DFT results

Task: estimate the GGA-PBE result for Ga2PAs in P-4m2.
Answer: hole mass (harmonic mean over directions) 0.122 m_e

Q: What does GGA-PBE give for GeSi2N4 in Pm (under biaxial strain of -0.75% in the (010) plane)?
A: The hole mass (harmonic mean over directions) is 1.155 m_e and the mean in-plane stress, positive in tension is -3.670 GPa.

Task: estimate the RPBE result for Ca2AlTaO6 in I4/m (P = 8 GPa) (remark: doubtful).
Answer: hole mass (harmonic mean over directions) 1.991 m_e

Task: estimate the GGA-PBE result for Pt4S4SeTe3 in R3m.
Answer: hole mass (harmonic mean over directions) 1.151 m_e

Task: estimate the r²SCAN result for HfZrO4 in I41/a (+1.5% uniaxial strain along [001]) (remark: doubtful).
Answer: hole mass (harmonic mean over directions) 1.304 m_e

Q: What does GGA-PBEsol give for TiSiC2 in R3m ((0001) plane strained biaxially by +2%, remaining dimensions unchanged)?
A: The hole mass (harmonic mean over directions) is 1.381 m_e, the energy relative to the unstrained cell is 12.61 meV/atom and the mean in-plane stress, positive in tension is 8.439 GPa.

Q: What does GGA-PBEsol give for cubic PbZrO3 (remark: doubtful)?
A: The hole mass (harmonic mean over directions) is 1.613 m_e.

Task: estimate the PBEsol+D3 result for Si2GeO6 in C222 (uniaxial ε_[100] = +2%, ε⊥ = 0) (remark: doubtful).
Answer: hole mass (harmonic mean over directions) 2.671 m_e

Q: What does r2SCAN+rVV10 give for Pb3ZrSn2O9 in Cmmm (remark: doubtful)?
A: The hole mass (harmonic mean over directions) is 0.612 m_e.

Task: estimate the r²SCAN result for Li2TaNbO6 in R-3 (P = 5 GPa) (remark: doubtful).
Answer: hole mass (harmonic mean over directions) 1.737 m_e

Task: estimate the GGA-PBEsol result for Al2PAs in R3m.
Answer: hole mass (harmonic mean over directions) 0.283 m_e, shear modulus (Hill average) 42.49 GPa, Young's modulus (Hill average) 108.1 GPa, elastic constant C11 144.2 GPa and elastic constant C12 51.24 GPa

Task: estimate the DFT-LDA result for PbBi2TiO6 in R3 (-1% biaxial strain in the (0001) plane).
Answer: hole mass (harmonic mean over directions) 1.067 m_e

Q: What does vdW-DF2 give for HfZrGe2O8 in C2/m (remark: doubtful)?
A: The hole mass (harmonic mean over directions) is 1.318 m_e.

Task: estimate the r²SCAN result for Fe2Se3O9 in P63/m (remark: not the ground state; doubtful).
Answer: hole mass (harmonic mean over directions) 3.313 m_e

Task: estimate the GGA-PBEsol result for WMo3S3Te5 in Pm (under biaxial strain of -1.6% in the (001) plane).
Answer: hole mass (harmonic mean over directions) 1.810 m_e

Q: What does PBE+D3(BJ) give for high quartz (SiO2) (under biaxial strain of +1% in the (11-20) plane) (remark: doubtful)?
A: The hole mass (harmonic mean over directions) is 2.725 m_e.